Calculated properties

We ran optB88-vdW on GePb4C in P3m1 and found that its average DOS within approximately ±0.2 eV of the Fermi level is 0.436 states/eV per atom. We ran r2SCAN meta-GGA on K2PbIF6 in Fm-3m and found that its computed band gap E_g is 0.00 eV. When MgZnO2 in R3m (+1% (0001) biaxial strain) is calculated with MACE-MPA-0 (machine-learned potential) (remark: without LO-TO splitting), the highest Γ-point phonon frequency is 507 1/cm. When Sc3SbTe6 in R3m is calculated with DFT-LDA, the heat of formation is -0.94 eV/atom.